Calculated properties

* aluminum nitride, Zn dopant on an Al site complexed with a Si dopant on an Al site, charge +1, spin 1/2, about C1 symmetry, nucleus: N with 3 Al at 1.85 to 1.89 Å and 1 Zn at 1.95 Å, 3.28 Å from the atom with the most spin: r²SCAN on HSE06 geometries (remark: in a test radical the isotropic part was over 25% off the all-electron value) ¹⁴N isotropic hyperfine coupling constant 4.59 MHz, ¹⁴N anisotropic hyperfine constant b (A∥ = a + 2b) 4.13 MHz
* cubic boron nitride (F-43m, No. 216), Ni dopant on a B site, charge -1, spin 1, about Cs symmetry, nucleus: N with 3 B at 1.49 to 1.51 Å and 1 Ni at 1.81 Å, 1.81 Å from the atom with the most spin: HSE ¹⁴N isotropic hyperfine coupling constant 4.38 MHz, ¹⁴N anisotropic hyperfine constant b (A∥ = a + 2b) 2.80 MHz, quadrupolar coupling constant C_Q for nitrogen-14 -1.83 MHz, quadrupolar asymmetry parameter η_Q 0.11, net unpaired spin inside the atomic Voronoi polyhedron 0.086 electrons, l = 0 projected spin population in the atom's PAW sphere 0.004 electrons